Simulation summary

- Al3InAsP3 with a thickness of 0.7 µm and a doping concentration of 1 × 10¹⁵ cm⁻³: band-to-band tunnelling in the simulated diode, from HSE06-matched PBE bands (remark: an upper limit) common logarithm of the tunnelling current at the onset of breakdown -20 A/cm²